Y4Ge3 (I-43d), (321) surface / r²SCAN / surface energy per unit area 1.3 J m-2
YSb₃Te₆ (P2₁/m, no. 11), neutral Sb vacancy (V_Sb) / r²SCAN / ΔM_tot per vacancy 0.00 Bohr magnetons